{"compound": "tetragonal-phase (P4mm) PbZr₀.₅Ti₀.₅O₃(001) with SrO-terminated SrIrO₃(001) top and bottom contacts shorted together", "system": "17 cation planes thick, ending in (Zr,Ti)O2, ordered alloy, cubic perovskite SrIrO3 strained to fit the film, abrupt single-domain model, planes counted from the interface that the polarization points away from", "method": "r2SCAN+rVV10", "remark": "not checked against measurements", "mean cation Bader charge q_Bader in cation plane 13 [e]": 2.47, "mean cation Bader charge q_Bader in cation plane 14 [e]": 1.41, "mean cation Bader charge q_Bader in cation plane 15 [e]": 2.47, "mean cation Bader charge q_Bader in cation plane 16 [e]": 1.40, "mean cation Bader charge q_Bader in cation plane 17 [e]": 2.44}
{"compound": "InGaZnO₄ with an amorphous structure", "system": "O atom (bonded to 1 In, 1 Ga and 1 Zn; 3.71 Å from the defect) at an O vacancy (charge 0; the missing O was bonded to 1 In, 1 Ga and 1 Zn; nearest metals Zn at 1.7 Å, Ga at 1.7 Å, In at 2.5 Å, Ga at 2.6 Å and In at 2.9 Å)", "method": "LAK on r2SCAN geometries", "remark": "such values missed their lab check; a learned potential made the glass; includes a lasting rearrangement of the glass", "¹⁷O quadrupolar coupling constant C_Q [MHz]": 5.01}
{"compound": "m-HfO₂ (111) slab in vacuum (P21/c, 5 cation layers)", "system": "bare surfaces", "method": "r2SCAN+rVV10", "remark": "not checked against measurements; the k-mesh can miss a band edge", "VBM depth below the mean vacuum level of the two faces [eV]": 7.18, "E_vac − E_CBM averaged over both faces [eV]": 2.64, "calculated VBM–CBM gap (counting any surface states) [eV]": 4.54}
{"compound": "the reaction CH3CHCH* → CH3CCH* + H* on Si-terminated MnP-type RhSi(011) (axes b < a < c)", "method": "rev-vdW-DF2", "remark": "not checked against measurements", "energy of reaction with all species adsorbed separately [eV]": 0.08}
{"compound": "am-SiO₂ with a surface OH concentration of 4.1 per nm²", "system": "N atom (in FN; bonded to F, and to O of the surface) of reacted NF3 (split into FNO (with O from the slab, with no bond to the surface) and 2 × F (on Si)), surface concentration Γ = 0.69 nm⁻²", "method": "r2SCAN+rVV10", "remark": "one small patch, and a learned potential made the glass; the surface is metastable, as it has a lower form; other products may be lower", "interatomic distance between bonded N and F atoms [Å]": 1.64, "bond length between adsorbate N and surface O [Å]": 1.11, "vertical offset Δz from the highest non-H atom of the pre-adsorption surface [Å]": 1.1}
{"compound": "free-standing rutile (P42/mnm) TiO₂(101) slab with 6 cation layers", "system": "2×1 surface unit cell, area 50 Å², H₂O adsorbed on both sides, 3 on each", "method": "r2SCAN on r2SCAN+rVV10 geometries", "remark": "not checked against measurements; sensitive to the arrangement of H", "abs(E_vac(top face) − E_vac(bottom face)) [eV]": 0.08}
{"compound": "decomposition of adsorbed SiI₂N(C(CH₃)(NCH₃))(CH₃) to adsorbed N,N'-dimethylacetamidinate and adsorbed SiI₂ over the Ni/Si-terminated (111) surface of NiSi", "system": "Me-amd: N,N'-dimethylacetamidinate", "method": "rev-vdW-DF2", "remark": "this method missed its lab check; only an estimate, as no saddle converged", "intrinsic activation energy of the surface step, from the adsorbed reactant [eV]": 0.46}
{"compound": "tungsten silicide WSi₂", "space_group": "#139", "system": "C11b structure, uniaxial compression along [100], all other stress components relaxed", "method": "r²SCAN", "remark": "past the first instability in r2SCAN", "length of the most stretched Si–Si bond at 12% compressive strain [Å]": 2.663, "length of the most stretched Si–Si bond at 14% compressive strain [Å]": 2.681, "length of the most stretched Si–Si bond at 14.5% compressive strain [Å]": 2.686}
{"compound": "cyclo[CH(SiI₃)CHCHCHCH]_ads → cyclo[CH(SiI₂)CHCHCHCH]_ads + I_ads at the Co/Si-terminated CoSi(100) surface", "method": "harmonic transition-state theory on r2SCAN+rVV10//rev-vdW-DF2", "remark": "the same calculation in rev-vdW-DF2 missed its lab check on barriers; a bond is so stretched that an adsorbate may be little more than its pieces; the barrier may be too low, as DFT didn't follow the whole path; the slab's lower magnetic state isn't used", "log₁₀(k_−1/s⁻¹), reverse step, per site with θ = 1 for each reacting adsorbate, T = 300 °C": -9.2}
{"compound": "polycrystalline C54 TiSi2 interconnect line with no liner", "system": "depth-to-width ratio 2, at 295 K, specularity p = 0, grain length equal to conductor width", "method": "LAK + a Boltzmann-Landauer line model", "remark": "not checked against measurements; some of the line model's inputs missed their lab checks", "line resistance (8 nm trench width) [Ω/μm]": 3680, "line resistance (10 nm trench width) [Ω/μm]": 1980, "line resistance (15 nm trench width) [Ω/μm]": 662, "line resistance (20 nm trench width) [Ω/μm]": 311, "line resistance (50 nm trench width) [Ω/μm]": 32.0}
{"compound": "(100) surface of δ-ZnCl₂", "system": "reaction Zn(C2H5)2* → Zn vacancy + Zn(C2H5)2(g) at a top Zn atom (originally bonded to 4 Cl), lateral cell area of 1.82 nm²", "method": "rev-vdW-DF2//r2SCAN+rVV10", "remark": "not checked against measurements; a state may be metastable", "E_des of the etch product [eV]": 1.21}
{"compound": "amorphous Si₃N₄, surface groups: 4.3 NH₂/nm² + 4.3 NH/nm²", "system": "reaction N-[C4H8O]* + HfI4 → N-HfI3* + [C4H8O]I* at a full inhibitor layer of butanal (bound by butanal → C4H8O*; 0.9 per nm²), lateral cell area: 1.16 nm²", "method": "optB88-vdW//r2SCAN+rVV10", "remark": "not checked against measurements; an unconfirmed saddle; its edge-sharing tetrahedra may be unusually reactive; one patch of a glass that a learned potential made; the slab has a lower form", "transition-state energy relative to the separated reactants [eV]": -0.77, "energy barrier with respect to the adsorbed state [eV]": 0.96}
{"compound": "InN", "space_group": "P63mc", "system": "Mn on In's site at the I2 stacking fault on (0001), charge -1", "method": "r²SCAN", "Q_Bader(Mn), site nearest the fault plane [e]": 1.38, "d_min(Mn–X) at the site nearest the fault plane, X = any neighboring atom [Å]": 2.081, "Bader charge on Mn in the bulk-like region far from the fault [e]": 1.39, "shortest bond length of Mn in the bulk-like region away from the fault [Å]": 2.069}
{"compound": "low-k organosilicate glass (SiCOH) with a 1:3 CH3:Si ratio (Si₃₀C₁₀O₅₅H₃₀ supercell)", "system": "one CO2 molecule, at the minimum-energy site of one simulation cell, centre 3.04 Å from the closest atom of the guest-free glass, closest contact O···H = 2.82 Å", "method": "rev-vdW-DF2 on r2SCAN+rVV10 geometries", "remark": "not checked against measurements; the glass is a bond-switching model", "solution energy (relative to the free gas, negative if bound) [eV]": -0.41}
{"compound": "shorted metal-ferroelectric-metal structure of Pca2_1 Hf₀.₅Zr₀.₅O₂(001) with Mo(110) as top and bottom electrodes", "system": "8 cation planes thick, ordered alloy, bcc Mo strained to fit the film, abrupt single-domain model, polarization counted from cubic fluorite, with Ta in place of all the outermost cations and 1/2 O added for each outermost cation at its top interface, polarized toward the top interface", "method": "PBEsol on r2SCAN+rVV10 geometries", "remark": "the same calculation in HSE06 missed its lab check", "Φn (P pointing away from the interface) [eV]": 1.39, "n-type SBH (polarization into the interface) [eV]": 1.03, "hole Schottky barrier height with polarization pointing away from the interface [eV]": 2.65, "hole barrier Φh at the interface with positive bound polarization charge [eV]": 3.01}
{"compound": "reaction Mo((CH3)3CN)2(N(CH3)2)2* + H* → Mo((CH3)3CN)2(N(CH3)2)* + HN(CH3)2* on Mo/N-terminated β-Mo2N(001)", "method": "rev-vdW-DF2", "remark": "the program warned about an electronic state; the saddle is only one stage's, and another may be higher; DFT didn't follow the whole path", "r(Mo···N) of the scissile bond in the transition structure [Å]": 2.38, "dTS(N-H), forming bond [Å]": 1.29, "ν‡ (magnitude of the imaginary frequency, fixed slab) [cm⁻¹]": 894, "net Bader charge on the adsorbate in the activated complex [e]": -1.26, "zero-point energy correction to the forward activation energy [eV]": 0.04}
{"compound": "thermal ALD of Rh on Rh(211) from Rh(cod)Cp, then H2O", "system": "doses: 10 Pa for 2 s then 100 Pa for 10 s, with 5 s purges, cod: 1,5-cyclooctadiene", "method": "a mean-field microkinetic model on rev-vdW-DF2 (worse than guessing on published processes)", "remark": "this model missed its lab check; every site acts as a step edge in the model; the precursor already loosens a ligand as it lands; the model has no sink for the precursor's carbon, so any that stays limits growth; no growth of Rh, with solid C favoured; that may be false, as this functional puts deposition too far uphill", "net growth per cycle (GPC) of Rh at 100 °C [atoms/nm²]": 0.00, "net growth per cycle (GPC) of Rh at 200 °C [atoms/nm²]": 0.00}
{"compound": "wurtzite Al₀.₆₇Sc₀.₃₃N with 8.33% Y on the cation sublattice", "system": "(0001)-oriented film at -2% biaxial strain, single Al₂₈Sc₁₆Y₄N₄₈ special quasirandom structure, lowest unconstrained polarization-switching path found for 48 formula units", "method": "r2SCAN+rVV10", "remark": "not checked against measurements", "barrier height for polarization switching [meV per formula unit]": 73.7}
{"compound": "a-InGaZnO (In:Ga:Zn = 4:1:1)", "system": "O atom (bonded to 3 In and 1 Ga; 2.73 Å from the defect) at an O vacancy holding two H (charge 0; as two H on metals; the missing O was bonded to 2 In, 1 Ga and 1 Zn; nearest metals Ga at 2.0 Å, In at 2.4 Å, Zn at 2.4 Å, In at 2.5 Å and In at 3.2 Å)", "method": "r²SCAN", "remark": "such values missed their lab check; a learned potential made the glass", "¹⁷O quadrupolar coupling constant C_Q [MHz]": -1.84, "asymmetry parameter of the nuclear quadrupole interaction": 0.44}
{"compound": "electron-induced heterolytic cleavage CoOI₂ → CoI₂⁺ + O⁻ in the gas phase", "method": "PBE0-D3(BJ)//ωB97X-D3(BJ)", "remark": "not checked against measurements; a ground state's spin is unsure; an electronic state is unsure", "thermochemical threshold Eth(0 K) [eV]": 9.76}
{"compound": "Σ97 (940)[001] symmetric tilt grain boundary in fcc Al", "method": "RPBE", "remark": "the same calculation in r2SCAN missed its lab check", "grain boundary energy [J m⁻²]": 0.528}
{"compound": "a-InGaZnO (In:Ga:Zn = 2:1:1)", "system": "O atom (bonded to 1 In, 1 Ga and 1 Zn; 2.56 Å from the defect) at interstitial H (charge -1; as H on metal; nearest metals Zn at 1.7 Å, Zn at 1.7 Å, In at 2.5 Å, Ga at 3.0 Å and Zn at 3.2 Å)", "method": "r²SCAN", "remark": "not checked against measurements; a learned potential made the glass; usually not the lowest form at this charge; without the cell's charged background, about 0.2 eV higher per unit of positive charge; with the core hole its sign may differ", "O 1s XPS binding energy shift (initial-state approximation) referenced to the mean of all O sites in the defect-free film [eV]": -0.37, "change in the atom's initial-state O 1s binding energy on introducing the defect [eV]": -0.21}
{"compound": "Si", "system": "single vacancy, charge -1, spin 1/2, about C2v symmetry, nucleus: Si with 4 Si at 2.36 to 2.38 Å, 4.05 Å from the atom with the most spin, mean of 2 alike", "method": "r2SCAN on HSE06 geometries", "remark": "not the lowest state that a search found; the ground state is unsure; rough, as it's sensitive to the k-mesh; the isotropic part lacks core polarization", "A_iso(²⁹Si) [MHz]": -25.6, "²⁹Si anisotropic hyperfine parameter b (with A∥ = a + 2b) [MHz]": -3.88}
{"compound": "V_O defect in the Ti₃AlC(001)–a-HfO₂–Ti₃AlC(001) sandwich", "system": "interface 1, a-HfO₂ side, 3.8 Å from the electrode's surface plane, site bonded to 4 Hf, 7.2×10¹³ /cm²", "method": "LAK", "remark": "one site in one model; only its sign was checked against measurements", "shift of the metal/oxide barrier for electrons (positive toward higher effective work function) [eV]": 0.03}
{"compound": "clean Co(0001) surface", "system": "surface Co atom (bonded to 9 Co, and to 2 Si of the adsorbate; 0.1 Å above the adsorbate-free surface's top heavy atom) beside reacted Si2Cl6 (split into Cl3Si2 (on Co) and 3 × Cl (on Co)), surface concentration Γ = 1.19 nm⁻²", "method": "r2SCAN ΔSCF on r2SCAN+rVV10 geometries", "remark": "its lab check passed, but had no case like this; its calibration, in a metal, may not carry over; other products may be lower; about the mean of a spin-split line", "Co 2p3/2 binding energy (referenced to the Fermi level, calibrated to one measured line) [eV]": 778.38}
{"compound": "Si₀.₅Ge₀.₅(100) (2×1) reconstruction with one H on each atom of the dimers", "system": "etch step (*Si)SiF3 + HF(g) → *SiH + SiF4(g) (HF breaking the last Si-Si back bond; once the site has reacted with 2 HF), initial coordination shell of one Si at the site: 3 F at 1.58, 1.59 and 1.59 Å, 1 Si at 2.33 Å, supercell area 1.22 nm²", "method": "r2SCAN+rVV10", "remark": "not checked against measurements; one random arrangement of the alloy", "adsorption energy before reaction (negative if bound) [eV]": -0.31, "E_rxn, isolated reactants to isolated products [eV]": -1.52, "E(adsorbed products) − E(separated reactants) [eV]": -1.81, "E_des(product) [eV]": 0.29}
{"compound": "gas-phase reaction Re(CO)4 → Re(CO)3 + CO", "method": "PBE0-D3(BJ)", "remark": "not checked against measurements", "bond dissociation enthalpy at 298 K [kJ mol⁻¹]": 217.0, "ΔrS(298 K, 1 bar) [J/(mol K)]": 159}
{"compound": "breaking of the H–O bond of surface-bound OH, giving H* and O*, on Ir(111) predosed to 9.7 O per nm²", "system": "simulation cell of 1.03 nm² in the surface plane", "method": "optB88-vdW//rev-vdW-DF2", "remark": "the same calculation in rev-vdW-DF2 missed its lab check on clean surfaces' barriers; the layer rearranges into a higher form than its reference, and a lower one may exist; the barrier may be too high, as the path starts above the reactants' lowest state; the search may have missed a lower arrangement of the layer", "intrinsic activation energy of the surface step, from the adsorbed reactant [eV]": 1.75, "reverse activation energy relative to the separately adsorbed products [eV]": 0.82}
{"compound": "antipolar Pbca Hf₀.₅Zr₀.₅O₂ co-doped with 6.25% Y and 3.12% Ce on the cation sublattice and charge-compensated by 1.56% vacancies on the O sublattice", "system": "relaxed lattice parameters and positions (zero stress), one Zr₁₅Hf₁₄Y₂CeO₆₃ SQS, no configurational averaging", "method": "r2SCAN+rVV10", "effective number of nearest neighbors of Y": 6.9, "mean bond length around Y [Å]": 2.277, "effective number of nearest neighbors of Hf": 6.8, "mean bond length around Hf [Å]": 2.133, "effective number of nearest neighbors of Zr": 6.7, "mean bond length around Zr [Å]": 2.147}
{"compound": "the gas-phase reaction GaH2(vinyl) → GaH2 + vinyl", "method": "a collision-limit estimate on CCSD(T)//PBE0-D3(BJ)", "remark": "not checked against measurements", "upper-limit estimate of log10(k∞ / s⁻¹) at T = 200 °C": -21.2, "upper-limit estimate of log10(k∞ / s⁻¹) at T = 300 °C": -14.3, "upper-limit estimate of log10(k∞ / s⁻¹) at T = 400 °C": -9.5}
{"compound": "the gas-phase dissociative electron attachment e⁻ + ZrMeCl → ZrMe⁻ + Cl", "method": "PBE0-D3(BJ)//ωB97X-D3(BJ)", "remark": "not checked against measurements; a ground state's spin is unsure", "thermochemical threshold Eth(0 K) [eV]": 4.60}
{"compound": "isolated O adatom on the clean (001) surface of tetragonal β-Mo₂N-type W₂N", "method": "rev-vdW-DF2", "remark": "the surface is metastable, as it has a lower form", "nearest-neighbour distance to W at the preferred adsorption site [Å]": 1.72, "perpendicular height over the clean surface's highest atom, in the most favorable site [Å]": 1.77, "Bader charge at the most stable site [e]": -0.87, "size of the adatom's Hirshfeld spin moment at its lowest-energy binding site [Bohr magnetons]": 0.00}